bare W(110), reaction HfCl4 → HfCl3* + Cl* at a full inhibitor layer of isopropanol (bound by iPrOH → C3H7O* + ½ H2; 4.0 per nm²), less one molecule per cell,, 1.48 nm² cell, gas at 10 Pa by transition-state theory on optB88-vdW//r2SCAN+rVV10 (remark: not checked against measurements; an unconfirmed saddle; with estimated vibrations) => log10 of the back-reaction rate constant in s⁻¹ at 250 °C 12.3, log10 of the reaction probability per impingement at T = 250 °C 0.0